Calculated properties

HSE06 hybrid DFT gives MgBeSi2As4 [I-42m] a theoretical least direct gap of 1.20 eV.